{"formula": "LuSiO", "sg": "R-3m", "xc": "MACE-MPA-0 (machine-learned potential)", "bulk modulus B [GPa]": 136}
{"formula": "NaLiTa₂S₄", "sg": "P-3m1", "xc": "rVV10", "bulk modulus B [GPa]": 84}
{"formula": "Au₃AsSe₄", "sg": "P-43m", "xc": "PBEsol", "bulk modulus B [GPa]": 70}
{"formula": "GeBi₂Sb₂Se₇", "sg": "P-3m1", "xc": "LDA", "bulk modulus B [GPa]": 49}